Simulation summary

Hf1 O8 Ti1 Zr2 [No. 121], +1.5% axial strain in the [001] direction | PET-OMat-S (machine-learned potential) | E_strained − E_unstrained: 1.927 meV atom⁻¹ | uniaxial stress σ (positive in tension): 3.539 GPa
GeSi2N4 [P21/m], +0.5% biaxial strain in the (100) plane | GFN1-xTB (tight binding) | atomic volume: 12 A^3/atom
ordered AlP₀.₅As₀.₅ [No. 160] | PBE | lowest optical phonon frequency at Γ (imaginary shown as negative): 90.36 cm-1
lithium hexafluoromanganate(IV) [No. 163] | PBEsol | largest local spin magnetic moment μ_spin: 2.377 μ_B | relative energy E_rel (reference: P-3m1 structure): -18.11 meV atom⁻¹